Calculated properties

Formula; System; Theory; Remark; Packing density with the lowest energy per molecule (out of 3.46 and 4.33) [molecules/nm²]
pristine NiAl(110); ordered monolayer of the phosphonic acid C6H7O3P (R-PO(OH)2 → RPO3H* + ½ H2, R = phenyl); rev-vdW-DF2; this kind of calculation missed its lab check; 3.46